AgNaSn2Br6 (R3, #146)
functional: r²SCAN
enthalpy of formation: -1.04 eV atom⁻¹

Y6Sb3Te2Se (C2/m, #12)
functional: PBEsol
enthalpy of formation: -1.40 eV atom⁻¹

AgAu2In (P4/mmm, #123)
functional: PET-OMAD-S (machine-learned potential)
remark: doubtful: it relaxed to a cell whose proportions differ from the given one's by over 8%
enthalpy of formation: -0.11 eV atom⁻¹

NaBiS2 (R-3m, #166)
functional: r2SCAN+D4
enthalpy of formation: -0.68 eV atom⁻¹

HT-TiPtGe (Pnma, #62)
functional: LDA
enthalpy of formation: -0.87 eV atom⁻¹

CdHg2Zn2Se5 (R3m, #160)
functional: BLYP
remark: doubtful: it includes the strain energy of another functional's geometry
enthalpy of formation: -0.41 eV atom⁻¹

Cu2TeI6 (R-3)
functional: r2SCAN+D4
enthalpy of formation: -0.37 eV atom⁻¹

In6P3Sb2As (C2/m, #12)
functional: GAM
enthalpy of formation: 0.32 eV atom⁻¹

Mg2AgAlS4 (I-42m, #121)
functional: PBEsol
enthalpy of formation: -1.10 eV atom⁻¹

Hf2NbAu (P4/mmm, #123)
functional: RPA@r2SCAN
enthalpy of formation: -0.25 eV atom⁻¹

Ta3W2Ru (P4/mmm, #123)
functional: optB88-vdW
enthalpy of formation: -0.23 eV atom⁻¹

LaAuAl6 (P4/mmm)
functional: PBEsol
enthalpy of formation: -0.38 eV atom⁻¹

ZnTlF6 (P-1, #2)
functional: HSE06+D3(BJ)
enthalpy of formation: -1.65 eV atom⁻¹

Ba3MgO (Pm-3m, #221)
functional: MS0
enthalpy of formation: -1.09 eV atom⁻¹

Ca2IrSi (Amm2, #38)
functional: PBEsol
enthalpy of formation: -0.55 eV atom⁻¹

Ga2Al2PAs3 (Amm2, #38)
functional: LDA
enthalpy of formation: -0.44 eV atom⁻¹

AgAlS2 (R3m, #160)
functional: RPA@r2SCAN
enthalpy of formation: -0.96 eV atom⁻¹

AlZrZn2 (P4/mmm, #123)
functional: PBEsol
enthalpy of formation: -0.19 eV atom⁻¹

Sr2CaPbTe4 (P2/m, #10)
functional: MACE-MPA-0 (machine-learned potential)
enthalpy of formation: -1.40 eV atom⁻¹

Cs2RbInF6 (R-3, #148)
functional: r²SCAN
enthalpy of formation: -3.00 eV atom⁻¹

Sc2Mg (Cmcm, #63)
functional: r2SCAN+SOC
enthalpy of formation: -0.04 eV atom⁻¹

Mg2Cd3ZnTe6 (P-4m2, #115)
functional: r²SCAN
enthalpy of formation: -0.72 eV atom⁻¹

MgThIBr5 (Cm, #8)
functional: r2SCAN+rVV10
remark: doubtful: it includes the strain energy of another functional's geometry
enthalpy of formation: -1.94 eV atom⁻¹

Pb2Sn2S3Se (R-3m, #166)
functional: LDA
enthalpy of formation: -0.52 eV atom⁻¹

Cd2Zn3SSe4 (R3m, #160)
functional: PET-OMat-S+D3(BJ) (machine-learned potential)
enthalpy of formation: -0.63 eV atom⁻¹

SbAlO3 (R3m, #160)
functional: PBEsol
enthalpy of formation: -2.13 eV atom⁻¹

In4B2As3Sb3 (P3m1)
functional: r²SCAN
enthalpy of formation: 0.24 eV atom⁻¹

Ba2Sr2Ti2Se5S3 (P1, #1)
functional: r²SCAN
enthalpy of formation: -2.00 eV atom⁻¹

AgBi3S6 (P-1, #2)
functional: LDA
enthalpy of formation: -0.25 eV atom⁻¹

MgGe4Se5 (C2/m, #12)
functional: r²SCAN
enthalpy of formation: -0.38 eV atom⁻¹

BSeF (R3m)
functional: rev-vdW-DF2
enthalpy of formation: -1.29 eV atom⁻¹

Mg2ZrAu4Ge (P4/mmm, #123)
functional: HSE06
enthalpy of formation: -0.38 eV atom⁻¹